First-principles data

formula & system & method & remark & C_Q (e²qQ/h) of ¹⁷O [MHz] \\
\hline
amorphous InGaZnO4 of low density (4.75 g/cm³) & O atom (bonded to 1 In and 2 Ga; 2.72 Å from the defect) at an O vacancy holding one H (charge -1; as H on metal; the missing O was bonded to 2 Ga and 1 Zn; nearest metals Zn at 1.7 Å, Ga at 1.7 Å, Ga at 2.9 Å, Ga at 3.5 Å and In at 3.8 Å) & HSE06 on r2SCAN geometries & such values missed their lab check; a learned potential made the glass; metals trap two of the electrons, and in HSE06 such forms are almost never as stable as charge +1 & 5.27 \\